Simulation summary

ordered Ta0.5Nb0.5S2 [P-3m1, No. 164], +1.2% uniaxial strain along [1-100] by PBE+D3(BJ) => a-axis length 3.352 Å, c 22.97 Å, density ρ 6.016 g/cm3, average distance from each atom to its closest neighbor 2.468 Å, minimum first-shell distance around Nb 2.468 Å, distance from niobium to the furthest atom in its first coordination sphere 2.474 Å
ScInN2 [R-3m], +2.4% uniaxial strain along [1-100], other dimensions held by PET-MAD-S 1.6+D3(BJ) (machine-learned potential) (remark: without LO-TO splitting) => ω_max(Γ) 597 cm-1